When the reaction Ru(dmbd)(CO)3 → Ru(dmbd)(CO)2* + CO (Ru(dmbd)(CO)3 = tricarbonyl(2,3-dimethylbutadiene)ruthenium) on a-MoO₃ with 4.1 OH/nm² (Mo native oxide model) (10 Pa gas pressure, 1.46 nm² cell) is calculated with transition-state theory on optB88-vdW//r2SCAN+rVV10 (remark: r2SCAN+rVV10 missed its lab check on sticking probabilities; an approximate top, which may be no true saddle; an electron probably moves on adsorption; its electronic state is in doubt; one patch of a glass that a learned potential made), the Arrhenius activation energy of the reaction from the adsorbed state at 250 °C is 0.98 eV and the log10(k/s⁻¹) from the adsorbed state at 250 °C is 3.9.